DFT results

When the Ag⁻ + H channel of DEA to gaseous AgH is calculated with PBE0-D3(BJ)//ωB97X-D3(BJ) (remark: not checked against measurements), the thermochemical threshold at 0 K is 1.05 eV.
We ran PBEsol ΔSCF on r2SCAN+rVV10 geometries on a hydroxylated monoclinic HfO2(-111) slab carrying 2.3 terminal OH groups, 2.3 bridging OH groups and 2.3 H2O molecules per square nanometer of surface (remark: its lab check passed, but had no case like this) and found that its O 1s core-electron binding energy (CEBE) in the slab interior at ~5 Å depth, referred to vacuum and anchored to one measured line is 534.89 eV.
We ran ωB97M-V/SMD//B3LYP-D4 on the sixth transition state in the aqueous cleavage of the Si-N bond of Si(NHSiH3)3-NH2 (a cluster model of silicon nitride) by water (helped by H3PO4) (3 further explicit waters, etchant at 1 mol/L, associative path; at this point: Si-N breaks) and found that its Si-N Wiberg bond order (bond to the leaving group) is 0.14, its intrinsic atomic orbital partial charge on the central silicon atom is 1.76 e and its leaving-nitrogen IAO charge is -0.82 e.
We ran HISS on interstitial O in amorphous In-Ga-Zn oxide (In:Ga:Zn = 1:3:6) (at a site where it rests at charge 0 as a peroxide ion, with O bonded to Zn at 2.04 Å, In at 2.27 Å, Zn at 2.34 Å, and O bonded to Zn at 1.99 Å, Zn at 2.12 Å, Fermi level at the conduction band minimum, against ½O2) (remark: a learned potential made the glass; not checked against measurements, and a related check on crystals missed; one site in one model) and found that its formation energy of the defect in the 0 charge state is 0.85 eV and its formation energy of the defect in the -2 charge state is -2.12 eV.
We ran r2SCAN+rVV10 + harmonic transition-state theory on rescaled r2SCAN geometries and vibrations on migration of the F interstitial in Ni2Si (dinickel silicide) [Pnma, #62] (parallel to [010], where diffusion is fastest, HF and H2 partial pressures of 1 bar each, dilute-solution approximation, ignoring compound formation) (remark: not checked against measurements) and found that its common logarithm of the permeability coefficient in atoms per metre per second at 100 °C is -39.0, its common logarithm of the permeability coefficient in atoms per metre per second at 400 °C is -14.0 and its common logarithm of the permeability coefficient in atoms per metre per second at 800 °C is -2.2.
When Sr-doped t-HfO2 (P42/nmc, 6.25% cation substitution, 3.12% of O sites vacant for charge compensation, dopants filling successive cation planes normal to the polar-phase c axis) (fully relaxed Hf30Sr2O62 supercell) is calculated with HSE06 (remark: not checked against measurements; the tetragonal cell is distorted, and is tetragonal only on average), the shortest cell edge in the pseudocubic setting is 5.112 Å, the intermediate pseudo-cubic cell parameter is 5.121 Å and the longest pseudocubic lattice parameter is 5.165 Å.
When an adlayer of TiCp on Si-terminated TiSi(210) (axes b < c < a) (cell cross-section 1.95 nm^2) is calculated with rev-vdW-DF2 (remark: not checked against measurements; the program warned about an electronic state), the average formation energy per adsorbate at a coverage of 4.1 nm⁻², relative to bulk Ti and gas-phase CH4 and H2 is 4.29 eV.
We ran RPBE//r2SCAN+rVV10 on the etch step (*Ge)2(*SiH)GeH + HF(g) → (*Ge)(*SiH)GeHF + *GeH (HF breaking the Ge-Ge back bond) on Si0.5Ge0.5(100)-(2×1), with one H on each dimer atom (1.22 nm² cell) (remark: r2SCAN+rVV10 missed its lab check on barriers; one random arrangement of the alloy) and found that its reaction barrier with respect to the adsorbed reactant is 1.63 eV, its transition-state energy vs. reactants at infinite separation is 1.68 eV, its energy barrier for the back reaction is 1.08 eV and its max_(i<j) (E_j − E_i) along the reaction path is 1.68 eV.
When Co(CH3N(CH3)CH2CHN(CH3)CH3)(ads) on CoSi2(111) with outermost Si layer is calculated with RPBE//rev-vdW-DF2 (remark: the same calculation in rev-vdW-DF2 missed its lab check), the formation energy w.r.t. Co(s) + CH4(g) + NH3(g) + H2(g) is 6.83 eV.
We ran r²SCAN on the 12 O atoms (those within 4 Å of the defect) at interstitial H (charge -1; as H on metal; nearest metals Ga at 1.6 Å, Ga at 2.5 Å, In at 2.7 Å, Ga at 3.2 Å and Ga at 3.8 Å) in InGaZnO4 (amorphous, low density, 5.24 g/cm³) (remark: not checked against measurements; a learned potential made the glass; usually not the lowest form at this charge; without the cell's charged background, about 0.2 eV higher per unit of positive charge) and found that its mean initial-state O 1s core-level shift (CLS) in binding energy vs. the same atoms without the defect is -0.08 eV.
We ran rev-vdW-DF2 on an adlayer of CH3 on Ru(10-11) (0.93 nm² cell) and found that its work function Φ at 10.8 nm⁻² is 4.48 eV and its average Bader charge per adsorbate at a coverage of 10.8 nm⁻² is -0.26 e.
We ran PBEsol on Re2C (rhenium carbide) [P6_3/mmc, #194] (remark: not checked against measurements) and found that its ρλ along the a axis at constant λ is 15.7 ×10⁻¹⁶ Ω m², its c-axis ρ₀λ figure of merit in the constant-mean-free-path approximation is 6.60 ×10⁻¹⁶ Ω m² and its directionally averaged resistivity–mean free path product, constant-λ approximation is 10.8 ×10⁻¹⁶ Ω m².